First-principles data

| crystal | system | theory | remark | adsorption energy (negative if bound) [eV] |
|---|---|---|---|---|
| Sn(OMe)4 adsorbed on α-cristobalite SiO2(101) with 4.9 single silanols per nm² | coverage 0.61 per nm², intact | r2SCAN+rVV10 | this method missed its lab check | -1.75 |
| SiMeCl3 adsorbed on bare Si(100), with buckled dimers (p(2×2)) | coverage 0.85 per nm², intact | rev-vdW-DF2//r2SCAN+rVV10 | the same calculation in r2SCAN+rVV10 missed its lab check; at best metastable, as a reacted form is lower in r2SCAN+rVV10 | -0.49 |